DFT results

## In3Al2As2Sb3 (space group Imm2)
TPSS results
remark: doubtful: it includes the strain energy of another functional's geometry
formation energy: -0.15 eV/atom

## TiWPtCu (space group P4mm)
LDA results
remark: doubtful: it includes the strain energy of another functional's geometry
formation energy: -0.18 eV/atom

## Rb$_{3}$NiV$_{2}$O$_{8}$ (space group P$\bar{3}$m1)
PBE+U results
formation energy: -2.08 eV/atom

## W$_{2}$MoS$_{9}$ (space group Cmmm)
revTPSS results
remark: doubtful: it includes the strain energy of another functional's geometry
formation energy: 0.05 eV/atom

## gamma-Nb$_{4}$N$_{3}$ (space group I4/mmm)
MACE-MPA-0 (machine-learned potential) results
formation energy: -0.96 eV/atom

## Ti$_{7}$V (space group P$\bar{6}$m2)
GGA-PBEsol results
formation energy: 0.06 eV/atom

## Ti$_{2}$NbMoC$_{4}$ (space group P2/m)
GGA-PBE results
formation energy: -0.64 eV/atom

## CsLiNb$_{2}$O$_{6}$ (space group R32)
GGA-PBE results
remark: doubtful: it includes the strain energy of another functional's geometry
formation energy: -2.25 eV/atom

## CdZnO$_{2}$ (space group P$\bar{4}$m2)
GGA-PBE results
formation energy: -1.35 eV/atom

## AgCuHgI4 (space group P222)
GGA-PBEsol results
formation energy: -0.53 eV/atom

## LaAl$_{3}$O$_{6}$ (space group R3)
GGA-PBEsol results
remark: doubtful: it includes the strain energy of another functional's geometry
formation energy: -3.08 eV/atom

## NbTaC$_{2}$ (space group R$\bar{3}$m)
LDA results
remark: doubtful: it includes the strain energy of another functional's geometry
formation energy: -0.69 eV/atom

## Hg$_{5}$S$_{2}$Se$_{2}$Te (space group C222)
TPSS results
remark: doubtful: it includes the strain energy of another functional's geometry
formation energy: -0.11 eV/atom

## SiGe (space group P63/mmc)
AM05 results
remark: doubtful: it includes the strain energy of another functional's geometry
formation energy: 0.27 eV/atom

## Hf$_{3}$Mn$_{2}$AlC$_{5}$ (space group P6$_{3}$/mmc)
GGA-PBE results
formation energy: -0.47 eV/atom

## TaTeSe, freestanding sheet
r²SCAN results
formation energy: -0.63 eV/atom

## Sn$_{2}$BiTaO$_{6}$ (space group Pmm2)
LAK results
remark: doubtful: it includes the strain energy of another functional's geometry
formation energy: -1.87 eV/atom

## TaSi7C8 (space group P3m1)
PET-OMat-S (machine-learned potential) results
formation energy: -0.17 eV/atom

## spinel ZnGa$_{2}$O$_{4}$ (space group Fd$\bar{3}$m)
GGA-PBEsol results
remark: doubtful: it includes the strain energy of another functional's geometry
formation energy: -1.86 eV/atom

## Cd2SeTe (space group P3m1)
MS2 results
remark: doubtful: it includes the strain energy of another functional's geometry
formation energy: -0.47 eV/atom

## LaInO3 (space group P3m1)
SevenNet-l3i5 (machine-learned potential) results
formation energy: -2.37 eV/atom

## PbGeSi$_{4}$N$_{8}$ (space group I$\bar{4}$)
GGA-PBE results
remark: doubtful
formation energy: -0.35 eV/atom

## Si$_{4}$GeSn$_{3}$ (space group Cm)
PET-OMat-S (machine-learned potential) results
formation energy: 0.15 eV/atom

## Dy$_{2}$Eu$_{3}$Rh$_{3}$ (space group P6$_{3}$/mcm)
PBE+U results
formation energy: -0.45 eV/atom

## LuYAl2O6 (space group P4/mmm)
GGA-PBEsol results
formation energy: -3.21 eV/atom

## MgScTe2I (space group #119)
GGA-PBEsol results
formation energy: -0.89 eV/atom

## AuInTe$_{2}$ (space group P3m1)
PBE+D3(BJ) results
remark: doubtful: it includes the strain energy of another functional's geometry
formation energy: -0.08 eV/atom

## ZrSe$_{2}$ (space group P4$_{2}$/nmc)
r²SCAN results
remark: doubtful: it includes the strain energy of another functional's geometry
formation energy: -1.28 eV/atom

## TaTi2NbO8 (space group Pmmm)
r²SCAN results
formation energy: -3.12 eV/atom

## Pb$_{2}$CrSe$_{2}$Te (space group P3m1)
GGA-PBE results
remark: doubtful: it includes the strain energy of another functional's geometry
formation energy: -0.32 eV/atom

## Cs$_{4}$MnSn$_{2}$O$_{7}$ (space group P$\bar{1}$)
PBE+U results
formation energy: -1.83 eV/atom

## V2SeTe3 (space group P3m1)
MACE-MPA-0 (machine-learned potential) results
remark: doubtful: it includes the strain energy of another functional's geometry
formation energy: -0.37 eV/atom